Compound  Space group  Case  Method  Remark  Result  measured
MoCr₄In  F4̄3m  lattice parameters set to MoCr₄Al values  r2SCAN  -  DOS within ~0.2 eV of EF 0.564 states/eV per atom; shear modulus (VRH average) 117.9 GPa; E_VRH 311.6 GPa; elastic stiffness c11 430.3 GPa; elastic stiffness c12 220.2 GPa; elastic stiffness c44 127.4 GPa  -
Heusler MnCo₂Si  -  biaxial ε∥ = -1%, (111) plane  LDA  doubtful: the average over energy may be far from the value at the Fermi level itself, and can even change the other way  DOS within ~0.2 eV of EF 0.394 states/eV per atom; average vF 4.200 10⁵ m/s; spin polarization ratio near the Fermi energy 44.68 %  -
MnCo₅Ga₂  I4/mmm  biaxial ε∥ = +2%, (110) plane  PBEsol  -  DOS within ~0.2 eV of EF 0.800 states/eV per atom; spin polarization ratio near the Fermi energy -35.38 %; maximum site-projected spin moment 2.722 Bohr magnetons; energy difference ΔE with respect to the unstrained lattice 5.518 meV/atom; average in-plane normal stress (+ tensile, − compressive) 3.997 GPa  -
Ca₂NiAu₃Ga₄  P4̄m2  -  LDA  -  DOS within ~0.2 eV of EF 0.463 states/eV per atom  -
Ba₂Pt₃AgSn₄  P4̄m2  -  HSEsol+SOC  -  DOS within ~0.2 eV of EF 0.400 states/eV per atom  -
Heusler Co2MnGa  Fm-3m  -  r2SCAN  -  DOS within ~0.2 eV of EF 0.577 states/eV per atom; average vF 2.310 10⁵ m/s; spin polarization ratio near the Fermi energy 29.06 %; maximum site-projected spin moment 2.840 Bohr magnetons  ordered moment 3 μB (L21, for Mn)
CoPd₃Ge₂Si₂  P4mm  lattice parameters set to PtPd₃Ge₂Si₂ values  PBEsol  doubtful: the average over energy may be far from the value at the Fermi level itself, and can even change the other way  DOS within ~0.2 eV of EF 0.300 states/eV per atom  -
Lu5SbBi4  I4/m  -  PBEsol  -  DOS within ~0.2 eV of EF 0.159 states/eV per atom  -